We ran r2SCAN on orthorhombic Zn2Ni3Si (No. 65) and found that its bulk modulus is 175 GPa.
When orthorhombic Sr2SiN2 (No. 64) is calculated with r2SCAN, the bulk modulus is 70 GPa.
When La4Ga2O (I4/mmm) is calculated with r2SCAN, the bulk modulus is 59 GPa.
When cubic Sn4Rh4Sr3 (No. 217) is calculated with r2SCAN, the bulk modulus is 86 GPa.